We ran r2SCAN+rVV10 on MnSb₃ (space group No. 204) and found that its volume is 27 Å³ per atom.

We ran r2SCAN on ZrV6Ge6 (space group P6/mmm) and found that its volume is 15 Å³ per atom.

When Cl₉Cs₃V₂ (space group No. 194) is calculated with r2SCAN+U+rVV10, the volume is 28 Å³ per atom.

We ran r2SCAN on CePa2O7 (space group R-3m) and found that its volume is 14 Å³ per atom.

When Cl₆MnTl₄ (space group No. 128) is calculated with r2SCAN+U+rVV10, the volume is 28 Å³ per atom.

When Cr₈Mn (space group No. 139) is calculated with r2SCAN, the volume is 13 Å³ per atom.

We ran r2SCAN on InPt₄Sr (space group No. 216) and found that its volume is 19 Å³ per atom.

When InLa₃Ni (space group No. 12) is calculated with r2SCAN, the volume is 29 Å³ per atom.

When FeLaN₄Zr₂ (space group No. 63) is calculated with r2SCAN, the volume is 13 Å³ per atom.

We ran r2SCAN on BaSr2Ag2Sn2 (space group R-3m) and found that its volume is 33 Å³ per atom.

When Ir₄P₄Y₃ (space group No. 71) is calculated with r2SCAN, the volume is 17 Å³ per atom.

When Cl₈H₂IrTl (space group No. 2) is calculated with r2SCAN+rVV10, the volume is 23 Å³ per atom.

We ran r2SCAN on AlIr₆Ti₅ (space group No. 71) and found that its volume is 15 Å³ per atom.

We ran r2SCAN+rVV10 on Cl₂Cs₂F₄Pa (space group No. 12) and found that its volume is 26 Å³ per atom.

When As₃Pt₄SbSr₂ (space group No. 115) is calculated with r2SCAN, the volume is 21 Å³ per atom.

When AgRhTe₄ (space group No. 10) is calculated with r2SCAN+rVV10, the volume is 26 Å³ per atom.